DFT results

wurtzite copper(I) chloride (11-20) surface, t_film = 3.8 Å / PBE+D3(BJ) (remark: doubtful: it includes the strain energy of another functional's geometry) / E_surf: 0.2 J/m²
BaGa2As2 (space group P21/c), (010) surface, 4.9 Å film / BLYP+D3 (remark: doubtful: it includes the strain energy of another functional's geometry) / E_surf: 0.9 J/m²
orthorhombic PtCuO2 (110) surface (space group No. 53), t_film = 9.9 Å / MACE-MPA-0 (machine-learned potential) / E_surf: 1.1 J/m²
AlB2-type magnesium diboride (11-20) surface (space group No. 191), t_film = 4.6 Å / DFT-PBEsol (remark: doubtful: it includes the strain energy of another functional's geometry) / E_surf: 2.7 J/m²
monoclinic LaYO3 (lanthanum yttrium oxide) (space group No. 12), (001) surface plane, t_film = 22.9 Å / DFT (LDA) / E_surf: 0.9 J/m²
trigonal TaSiC2 (11-20) surface (space group No. 156), t_film = 9.6 Å / DFT-PBE (remark: doubtful: it includes the strain energy of another functional's geometry) / E_surf: 2.0 J/m²
tetragonal TaW2Mo2 (110) surface (space group No. 139), t_film = 4.5 Å / SevenNet-0 (machine-learned potential) / E_surf: 2.5 J/m²
α-titanium (0001) surface (space group No. 194), t_film = 4.6 Å / EAM (force field) / E_surf: 1.3 J/m²; vs experimental value: Ti (P63/mmc): mean surface energy 1.7 J/m²